First-principles data

[r²SCAN+D3(BJ)-ATM] Ba₂BiNa₂Sb in P4̄m2 (remark: doubtful): hole effective mass (harmonic mean over directions) = 1.080 m₀
[DFT-r2SCAN] CuCNTe in R3m: hole effective mass (harmonic mean over directions) = 0.348 m₀
[DFT-HSE06] YSc2In2N5 in I4/mmm (remark: doubtful): hole effective mass (harmonic mean over directions) = 0.509 m₀
[MGGAC] CdMg₃SSe₂Te in Amm2: hole effective mass (harmonic mean over directions) = 0.475 m₀